Computed values

We ran HSE06+D3(BJ) on Pt3Se4Te2 (Cm) and found that its computed band gap is 0.00 eV. When CdBe3S3Se (Pmm2) is calculated with revPBE0, the computed band gap is 4.34 eV. When YBr<sub>3</sub> (yttrium bromide) (Pmmn) is calculated with TASK, the computed band gap is 4.52 eV. We ran LDA on ordered Mg<sub>0.5</sub>Zn<sub>0.5</sub>In<sub>2</sub>O<sub>4</sub> (Amm2) and found that its computed band gap is 0.99 eV. We ran WC on Al2 Cu1 In1 O4 (P-6m2) (uniaxial [11-20] strain of -2.25%) and found that its computed band gap is 0.00 eV. We ran PBEsol+DMFT on Cu1 Fe1 Hf2 (P4/mmm) and found that its computed band gap is 0.00 eV. When O6 Pb1 Sn1 Ti2 (Fm-3m) (at 4 gigapascals) is calculated with mBJ, the computed band gap is 1.57 eV. When MgLaIrGe2 (I-4m2) (+1.2% uniaxial strain along [001]) is calculated with HSEsol, the computed band gap is 0.00 eV. We ran PBEsol+DMFT on C<sub>4</sub>H<sub>16</sub>Cl<sub>4</sub>FeN<sub>2</sub> (P2<sub>1</sub>/c) (at 0.5 gigapascals) and found that its computed band gap is 3.33 eV. When Cl1 Cs2 Cu1 I5 Mn1 (Fmm2) (parallel magnetic moments) is calculated with r²SCAN, the computed band gap is 0.39 eV. When CaMg3La2Ir4 (C222) is calculated with HSE06, the computed band gap is 0.00 eV. When kesterite-type CZTS (uniaxial [110] strain of -1.2%) is calculated with vdW-DF2, the computed band gap is 0.00 eV.